Calculated properties

formula & space group & case & method & remark & depth of the highest filled level below the vacuum level [eV] \\
\hline
GaN(110) & No. 216 & 19.1 Å slab, relaxed in the 1×1 cell, cut between atomic planes 1.59 Å apart, with Ga and N outermost on both sides & r²SCAN & may be a surface state & 5.92 \\